Simulation summary

compound, symmetry, method, average volume per atom [Å3/atom]
Sc₂CrIr₉, P4/mmm, PET-OMat-S (machine-learned potential), 14.8
YPd₂Zn₃, P6/mmm, HSE12s+SOC, 17.3